Computed values

Fe2Sr2OS2Cl2 (I4/mmm); TM; average DOS within approximately ±0.2 eV of the Fermi level: 0.477 states/eV per atom; spin polarization ratio near the Fermi energy: -39.63 %; largest on-site spin moment: 3.488 μ_B
Rh3In (I4/mmm); rev-vdW-DF2; average DOS within approximately ±0.2 eV of the Fermi level: 1.086 states/eV per atom; average electron speed at the Fermi level: 1.900 10⁵ m/s
Sc3Rh2Zn (P4/mmm); HSE06; average DOS within approximately ±0.2 eV of the Fermi level: 0.328 states/eV per atom; arithmetic mean of the Voigt and Reuss shear moduli: 59.20 GPa; E_Hill: 151.7 GPa; c11: 204.4 GPa; c12: 85.83 GPa; c13: 77.97 GPa
Sn2YAg (P4/mmm), in the MgYSn2 lattice; r2SCAN-L; average DOS within approximately ±0.2 eV of the Fermi level: 0.452 states/eV per atom
GaInPSb (R3m); r²SCAN; average DOS within approximately ±0.2 eV of the Fermi level: 0.058 states/eV per atom
MoNbTi2N2 (Imm2); HSE06; average DOS within approximately ±0.2 eV of the Fermi level: 0.419 states/eV per atom
AlInCu2Ag2Ti2 (P-4m2); LDA (VWN); average DOS within approximately ±0.2 eV of the Fermi level: 0.530 states/eV per atom
Zr2ScMgN (P4/mmm), in the MgScTi2N lattice; optB88-vdW; average DOS within approximately ±0.2 eV of the Fermi level: 0.455 states/eV per atom
Pb2Cu2ScCa (P-3m1), (0001) in-plane biaxial strain of +0.5%; PBEsol; average DOS within approximately ±0.2 eV of the Fermi level: 0.481 states/eV per atom; average of the two in-plane principal stresses (tension taken as positive): 0.504 GPa
RuPdSrGe2 (I-4m2); AM05; average DOS within approximately ±0.2 eV of the Fermi level: 0.351 states/eV per atom
InAg2Ca (Fm-3m), at p = 4.5 GPa; LDA; average DOS within approximately ±0.2 eV of the Fermi level: 0.430 states/eV per atom; average electron speed at the Fermi level: 8.117 10⁵ m/s
Ti3ZrN4 (Pmmm); r2SCAN+SOC; average DOS within approximately ±0.2 eV of the Fermi level: 0.389 states/eV per atom